Simulation summary

compound; space group; theory; remark; formation energy [eV per atom]
trigonal NbWTiC3; P3m1; WC; doubtful: it includes the strain energy of another functional's geometry; 0.07
hexagonal Y2O; P63mc; DFT-r2SCAN; -; -1.97
orthorhombic MoCoRh5Ga; Pmmm; DFT-HSE06; -; -0.28
Hf3Ti3MoW2Cu3; Imm2; DFT-r2SCAN; -; -0.01